* copper iron ruthenium oxide (CuFeRu2O6) in C2/m: r2SCAN+U (remark: the magnetic order is undecided) largest atomic moment 3.97 μB, magnetisation 0.01 T, size of the spin polarisation at Fermi level 16 %, lead of parallel spins over the best other order -3 meV per magnetic atom
* LaCu3AlTc3O12 in P2/c: r2SCAN+U gain of the lowest order found, collinear or not, over the try's own 0.5 meV per magnetic atom, gain of a non-collinear order with the crystal held 0.0 meV per magnetic atom, angle between the nearest spins that lie on no one line 160 °, gain of a non-collinear order over the lowest collinear one 0.5 meV per magnetic atom, gain of a non-coplanar order over the lowest flat or collinear one 0.0 meV per magnetic atom, lead of the lowest order, collinear or not, over parallel spins 175 meV per magnetic atom
* Sc-Cu compound ScCu3 in Pm-3m: DFT (r2SCAN) volume 14.3 Å³ per atom
* barium iridium sulfide (Ba2Ir2S5) in P2_1/m: DFT (r2SCAN) energy of formation -1.29 eV per atom
* cobalt tantalum germanide (Co2TaGe) in P6_3/mmc: DFT (r2SCAN) net moment 0.00 μB per atom
* ThCr2GeC in Cmcm: DFT (PBEsol) volume 15.0 Å³ per atom
* IrO(AsO4) in P212121: r2SCAN+rVV10 density 6.21 g/cm³, energy above competing phases 58 meV/atom, cohesive energy 4.56 eV/atom
* cesium rubidium potassium phosphide (CsRbK4P2) in R-3m, (0001)-oriented surface: DFT (r2SCAN) (remark: may be polar) surface energy 0.31 J/m²
* calcium beryllium oxide (CaBe3O4) in P-62c, (10-10)-oriented surface: DFT (r2SCAN) (remark: perhaps lowered by a distortion) surface energy 1.13 J/m²
* InGa3Se6 in P-3m1: r2SCAN+rVV10 volume 23.7 Å³ per atom
* CrTh2N4 in I4/mmm: DFT (PBEsol) volume 12.5 Å³ per atom
* ruthenium rhenium oxide (RuRe2O6) in P4_2/mnm: DFT (r2SCAN) bulk modulus 298 GPa